DFT results

[HSE06 on r²SCAN geometries] amorphous mixed oxide of indium, gallium and zinc in the atomic proportions 1:1:4, H atom (of a hydroxyl; nearest O at 0.985 and 1.94 Å; its O has Zn at 2.03 Å (which has 4 O), Zn at 2.04 Å (4 O), Zn at 2.14 Å (4 O)) at interstitial H (charge -1; as a hydroxyl; nearest metals Zn at 2.5 Å, Zn at 2.5 Å, Zn at 2.5 Å, Zn at 2.8 Å and Ga at 3.2 Å) (remark: such values missed their lab check, which had only other elements; a learned potential made the glass; it may ionize in a larger cell; metals trap two of the electrons, and in HSE06 such forms are almost never as stable as charge +1): quadrupole coupling C_Q of ²H = 0.238 MHz, field-gradient asymmetry η = 0.02
[DFT (r2SCAN)] amorphous mixed oxide of indium, gallium and zinc in the atomic proportions 2:3:1, H atom (neighbours Ga at 1.64 Å (which has 3 O), In at 1.93 Å (4 O); nearest O at 2.73 and 2.73 Å) at an O vacancy holding two H (charge +2; as one H on metal and a hydroxyl; the missing O was bonded to 1 In and 2 Ga; nearest metals Ga at 1.9 Å, In at 1.9 Å, Ga at 3.1 Å, Ga at 3.2 Å and Ga at 3.6 Å) (remark: such values missed their lab check, which had only other elements; a learned potential made the glass; includes a lasting rearrangement of the glass): quadrupole coupling C_Q of ²H = 0.076 MHz, field-gradient asymmetry η = 0.23
[DFT (r2SCAN)] amorphous In-Ga-O with In:Ga = 1:2, H atom (of a hydroxyl; nearest O at 0.974 and 1.96 Å; its O has Ga at 1.83 Å (which has 4 O), In at 2.19 Å (6 O)) at interstitial H (charge -1; as a hydroxyl; nearest metals Ga at 2.5 Å, In at 2.7 Å, Ga at 2.8 Å, Ga at 3.0 Å and In at 3.1 Å) (remark: such values missed their lab check, which had only other elements; a learned potential made the glass; metals trap two of the electrons, and in HSE06 such forms are almost never as stable as charge +1): quadrupole coupling C_Q of ²H = 0.262 MHz, field-gradient asymmetry η = 0.09
[DFT (r2SCAN)] amorphous In-Zn-O with In:Zn = 1:1, H atom (neighbours Zn at 1.73 Å (which has 3 O), In at 1.92 Å (5 O); nearest O at 2.78 and 2.79 Å) at interstitial H (charge -1; as H on metal; nearest metals Zn at 1.7 Å, In at 1.9 Å, Zn at 2.9 Å, Zn at 3.3 Å and Zn at 3.4 Å) (remark: such values missed their lab check, which had only other elements; a learned potential made the glass; usually not the lowest form at this charge; includes a lasting rearrangement of the glass): quadrupole coupling C_Q of ²H = 0.055 MHz, field-gradient asymmetry η = 0.26
[HSE06 on r²SCAN geometries] amorphous In-Zn-O with In:Zn = 2:1, H atom (neighbours Zn at 1.65 Å (which has 4 O); nearest O at 2.48 and 2.65 Å; H at 1.49 Å) at two interstitial H from a split H2 (charge 0; as one H on metal and a hydroxyl; the metals nearest to either H are Zn at 1.6 Å, Zn at 2.4 Å, In at 2.5 Å, Zn at 2.6 Å and In at 2.7 Å) (remark: such values missed their lab check, which had only other elements; a learned potential made the glass): quadrupole coupling C_Q of ²H = 0.043 MHz, field-gradient asymmetry η = 0.36
[LAK on r²SCAN geometries] amorphous InGaZnO4 (a-InGaZnO4), H atom (neighbours Ga at 1.68 Å (which has 4 O), Zn at 1.75 Å (3 O); nearest O at 2.52 and 2.63 Å) at an O vacancy holding one H (charge -1; as H on metal; the missing O was bonded to 1 In, 2 Ga and 1 Zn; nearest metals Zn at 1.9 Å, Ga at 1.9 Å, In at 2.5 Å, Ga at 2.9 Å and Ga at 3.1 Å) (remark: such values missed their lab check, which had only other elements; a learned potential made the glass; it may ionize in a larger cell; metals trap two of the electrons, and in HSE06 such forms are almost never as stable as charge +1; includes a lasting rearrangement of the glass): quadrupole coupling C_Q of ²H = 0.079 MHz, field-gradient asymmetry η = 0.24
[DFT (r2SCAN)] amorphous mixed oxide of indium, gallium and zinc in the atomic proportions 3:1:2, H atom (neighbours Zn at 1.63 Å (which has 3 O), Zn at 1.89 Å (4 O), In at 2.13 Å (5 O); nearest O at 2.37 and 2.84 Å) at an O vacancy holding one H (charge -1; as H on metal; the missing O was bonded to 1 In and 2 Zn; nearest metals Zn at 1.8 Å, Zn at 2.0 Å, In at 2.1 Å, In at 3.3 Å and Ga at 3.4 Å) (remark: such values missed their lab check, which had only other elements; a learned potential made the glass; it may ionize in a larger cell; metals trap two of the electrons, and in HSE06 such forms are almost never as stable as charge +1): quadrupole coupling C_Q of ²H = 0.049 MHz, field-gradient asymmetry η = 0.74
[HSE06 on r²SCAN geometries] amorphous mixed oxide of indium, gallium and zinc in the atomic proportions 5:1:3, H atom (neighbours In at 1.79 Å (which has 5 O), Zn at 1.84 Å (3 O); nearest O at 2.46 and 2.52 Å) at an O vacancy with one H 3.0 Å away (charge -1; as H on metal; the missing O was bonded to 1 Ga and 2 Zn; the metals nearest to the vacant site are Ga at 1.6 Å, Zn at 1.7 Å, Zn at 2.0 Å, Zn at 3.0 Å and Zn at 3.2 Å) (remark: such values missed their lab check, which had only other elements; a learned potential made the glass; it may ionize in a larger cell; metals trap two of the electrons, and in HSE06 such forms are almost never as stable as charge +1): quadrupole coupling C_Q of ²H = 0.046 MHz, field-gradient asymmetry η = 0.62
[LAK on r²SCAN geometries] amorphous Ga-Zn oxide (Ga:Zn = 1:2), H atom (neighbours Ga at 1.71 Å (which has 3 O), Ga at 1.74 Å (3 O); nearest O at 2.56 and 2.68 Å) at an O vacancy holding one H (charge +1; as H on metal; the missing O was bonded to 3 Ga; nearest metals Ga at 1.8 Å, Ga at 1.9 Å, Ga at 2.5 Å, Zn at 3.4 Å and Zn at 3.6 Å) (remark: such values missed their lab check, which had only other elements; a learned potential made the glass; includes a lasting rearrangement of the glass): quadrupole coupling C_Q of ²H = 0.072 MHz, field-gradient asymmetry η = 0.24
[DFT (r2SCAN)] amorphous In-Zn-O with In:Zn = 1:3, H atom (neighbours Zn at 1.84 Å (which has 3 O), In at 1.87 Å (4 O), Zn at 2.20 Å (4 O); nearest O at 2.56 and 2.62 Å) at an O vacancy holding one H (charge +1; as H on metal; the missing O was bonded to 1 In and 3 Zn; nearest metals In at 1.8 Å, Zn at 2.1 Å, Zn at 2.2 Å, Zn at 2.2 Å and In at 3.3 Å) (remark: such values missed their lab check, which had only other elements; a learned potential made the glass): quadrupole coupling C_Q of ²H = 0.040 MHz, field-gradient asymmetry η = 0.68
[DFT (r2SCAN)] amorphous mixed oxide of indium, gallium and zinc in the atomic proportions 1:1:2, H atom (of a hydroxyl; nearest O at 1.038 and 1.48 Å; its O has Ga at 1.90 Å (which has 4 O), In at 2.22 Å (6 O), In at 2.47 Å (6 O)) at interstitial H (charge -1; as a hydroxyl; nearest metals Ga at 2.3 Å, Ga at 2.4 Å, In at 2.8 Å, In at 2.8 Å and Zn at 2.9 Å) (remark: such values missed their lab check, which had only other elements; a learned potential made the glass; it may ionize in a larger cell; metals trap two of the electrons, and in HSE06 such forms are almost never as stable as charge +1; includes a lasting rearrangement of the glass): quadrupole coupling C_Q of ²H = 0.119 MHz, field-gradient asymmetry η = 0.23
[LAK on r²SCAN geometries] amorphous In-Ga-Zn oxide (In:Ga:Zn = 4:2:3), H atom (neighbours Zn at 1.64 Å (which has 3 O), Zn at 1.89 Å (3 O); nearest O at 2.58 and 2.69 Å) at an O vacancy holding one H (charge -1; as H on metal; the missing O was bonded to 1 In, 1 Ga and 2 Zn; nearest metals Zn at 1.6 Å, Ga at 1.7 Å, Zn at 2.0 Å, In at 2.6 Å and Zn at 3.2 Å) (remark: such values missed their lab check, which had only other elements; a learned potential made the glass; it may ionize in a larger cell; metals trap two of the electrons, and in HSE06 such forms are almost never as stable as charge +1): quadrupole coupling C_Q of ²H = 0.053 MHz, field-gradient asymmetry η = 0.32
[LAK on r²SCAN geometries] amorphous mixed oxide of indium, gallium and zinc in the atomic proportions 3:1:1, H atom (neighbours In at 1.97 Å (which has 5 O), In at 2.05 Å (5 O); nearest O at 2.55 and 2.66 Å) at an O vacancy holding one H (charge +1; as H on metal; the missing O was bonded to 3 In; nearest metals In at 2.0 Å, In at 2.1 Å, In at 2.3 Å, Zn at 2.8 Å and Ga at 3.3 Å) (remark: such values missed their lab check, which had only other elements; a learned potential made the glass; includes a lasting rearrangement of the glass): quadrupole coupling C_Q of ²H = 0.050 MHz, field-gradient asymmetry η = 0.05
[HSE06 on r²SCAN geometries] amorphous mixed oxide of indium, gallium and zinc in the atomic proportions 2:1:3, H atom (of a hydroxyl; nearest O at 1.037 and 1.49 Å; its O has Zn at 2.06 Å (which has 4 O), In at 2.08 Å (5 O), Zn at 2.14 Å (5 O)) at interstitial H (charge +1; as a hydroxyl; nearest metals In at 2.4 Å, Zn at 2.4 Å, Zn at 2.5 Å, Zn at 2.6 Å and Zn at 2.7 Å) (remark: such values missed their lab check, which had only other elements; a learned potential made the glass): quadrupole coupling C_Q of ²H = 0.121 MHz, field-gradient asymmetry η = 0.14
[HSE06 on r²SCAN geometries] amorphous In-Ga-O with In:Ga = 2:1, H atom (neighbours In at 1.78 Å (which has 5 O), In at 1.93 Å (4 O); nearest O at 2.48 and 2.51 Å) at interstitial H (charge -1; as H on metal; nearest metals In at 1.8 Å, In at 1.9 Å, In at 2.9 Å, In at 3.0 Å and Ga at 3.7 Å) (remark: such values missed their lab check, which had only other elements; a learned potential made the glass; usually not the lowest form at this charge): quadrupole coupling C_Q of ²H = 0.071 MHz, field-gradient asymmetry η = 0.30
[DFT (r2SCAN)] amorphous mixed oxide of indium, gallium and zinc in the atomic proportions 3:2:1, H atom (neighbours Ga at 1.79 Å (which has 4 O), In at 2.02 Å (5 O); nearest O at 2.49 and 2.56 Å) at an O vacancy holding one H (charge +1; as H on metal; the missing O was bonded to 1 In, 1 Ga and 1 Zn; nearest metals Ga at 1.8 Å, In at 2.1 Å, Zn at 2.3 Å, Ga at 3.1 Å and In at 3.7 Å) (remark: such values missed their lab check, which had only other elements; a learned potential made the glass): quadrupole coupling C_Q of ²H = 0.036 MHz, field-gradient asymmetry η = 0.74
[LAK on r²SCAN geometries] amorphous In-Ga-Zn oxide (In:Ga:Zn = 1:4:1), H atom (of a hydroxyl; nearest O at 0.984 and 1.92 Å; its O has Ga at 1.95 Å (which has 4 O), Zn at 2.23 Å (5 O), In at 2.42 Å (5 O)) at an O vacancy holding two H (charge +2; as one H on metal and a hydroxyl; the missing O was bonded to 1 In, 1 Ga and 1 Zn; nearest metals Ga at 2.0 Å, In at 2.2 Å, Zn at 2.2 Å, Ga at 3.2 Å and Ga at 3.8 Å) (remark: such values missed their lab check, which had only other elements; a learned potential made the glass): quadrupole coupling C_Q of ²H = 0.235 MHz, field-gradient asymmetry η = 0.04
[LAK on r²SCAN geometries] amorphous In-Zn-O with In:Zn = 5:1, H atom (of a hydroxyl; nearest O at 0.970 and 2.16 Å; its O has Zn at 2.18 Å (which has 5 O), In at 2.27 Å (6 O), In at 2.37 Å (6 O)) at interstitial H (charge -1; as a hydroxyl; nearest metals In at 2.4 Å, Zn at 2.5 Å, In at 2.7 Å, In at 2.9 Å and In at 2.9 Å) (remark: such values missed their lab check, which had only other elements; a learned potential made the glass; it may ionize in a larger cell; metals trap two of the electrons, and in HSE06 such forms are almost never as stable as charge +1): quadrupole coupling C_Q of ²H = 0.283 MHz, field-gradient asymmetry η = 0.02
[HSE06 on r²SCAN geometries] amorphous mixed oxide of indium, gallium and zinc in the atomic proportions 1:2:1, H atom (neighbours Ga at 1.66 Å (which has 4 O), Ga at 1.75 Å (4 O); nearest O at 2.35 and 2.40 Å) at an O vacancy with one H 3.9 Å away (charge -1; as H on metal; the missing O was bonded to 1 In, 2 Ga and 1 Zn; the metals nearest to the vacant site are Ga at 1.8 Å, In at 2.0 Å, In at 2.2 Å, Zn at 2.5 Å and In at 3.2 Å) (remark: such values missed their lab check, which had only other elements; a learned potential made the glass; the structure isn't a minimum in HSE06; metals trap two of the electrons, and in HSE06 such forms are almost never as stable as charge +1): quadrupole coupling C_Q of ²H = 0.092 MHz, field-gradient asymmetry η = 0.12
[LAK on r²SCAN geometries] amorphous Ga-Zn oxide (Ga:Zn = 1:1), H atom (of a hydroxyl; nearest O at 1.027 and 1.59 Å; its O has Ga at 1.91 Å (which has 4 O), Zn at 2.03 Å (4 O), Zn at 2.12 Å (4 O)) at interstitial H (charge -1; as a hydroxyl; nearest metals Zn at 2.5 Å, Ga at 2.5 Å, Zn at 2.5 Å, Ga at 2.6 Å and Ga at 3.0 Å) (remark: such values missed their lab check, which had only other elements; a learned potential made the glass; metals trap two of the electrons; includes a lasting rearrangement of the glass): quadrupole coupling C_Q of ²H = 0.138 MHz, field-gradient asymmetry η = 0.03
[LAK on r²SCAN geometries] amorphous In-Zn-O with In:Zn = 1:5, H atom (of a hydroxyl; nearest O at 1.001 and 1.69 Å; its O has Zn at 2.03 Å (which has 4 O), Zn at 2.04 Å (4 O), In at 2.42 Å (6 O)) at interstitial H (charge -1; as a hydroxyl; nearest metals Zn at 2.4 Å, Zn at 2.4 Å, In at 2.6 Å, Zn at 2.7 Å and In at 2.9 Å) (remark: such values missed their lab check, which had only other elements; a learned potential made the glass; it may ionize in a larger cell; metals trap two of the electrons, and in HSE06 such forms are almost never as stable as charge +1): quadrupole coupling C_Q of ²H = 0.187 MHz, field-gradient asymmetry η = 0.03
[LAK on r²SCAN geometries] amorphous mixed oxide of indium, gallium and zinc in the atomic proportions 5:1:6, H atom (of a hydroxyl; nearest O at 0.973 and 2.23 Å; its O has In at 2.17 Å (which has 5 O), Zn at 2.25 Å (5 O), In at 2.37 Å (5 O)) at an O vacancy holding two H (charge +2; as one H on metal and a hydroxyl; the missing O was bonded to 1 In and 2 Zn; nearest metals Zn at 1.9 Å, Zn at 2.0 Å, In at 2.2 Å, Zn at 2.7 Å and Zn at 3.1 Å) (remark: such values missed their lab check, which had only other elements; a learned potential made the glass): quadrupole coupling C_Q of ²H = 0.277 MHz, field-gradient asymmetry η = 0.06
[HSE06 on r²SCAN geometries] amorphous In-Ga-O with In:Ga = 1:1, H atom (neighbours In at 1.76 Å (which has 3 O), In at 1.99 Å (5 O); nearest O at 2.53 and 2.69 Å) at an O vacancy holding one H (charge +1; as H on metal; the missing O was bonded to 3 In and 1 Ga; nearest metals In at 2.5 Å, In at 2.5 Å, In at 2.7 Å, Ga at 2.7 Å and In at 3.0 Å) (remark: such values missed their lab check, which had only other elements; a learned potential made the glass; includes a lasting rearrangement of the glass): quadrupole coupling C_Q of ²H = 0.065 MHz, field-gradient asymmetry η = 0.32
[HSE06 on r²SCAN geometries] amorphous Ga-Zn-O with Ga:Zn = 2:1, H atom (of a hydroxyl; nearest O at 0.979 and 2.19 Å; its O has Ga at 1.86 Å (which has 4 O), Ga at 2.00 Å (5 O)) at interstitial H (charge -1; as a hydroxyl; nearest metals Ga at 2.4 Å, Ga at 2.6 Å, Ga at 2.9 Å, Zn at 3.0 Å and Ga at 3.1 Å) (remark: such values missed their lab check, which had only other elements; a learned potential made the glass; metals trap two of the electrons): quadrupole coupling C_Q of ²H = 0.255 MHz, field-gradient asymmetry η = 0.09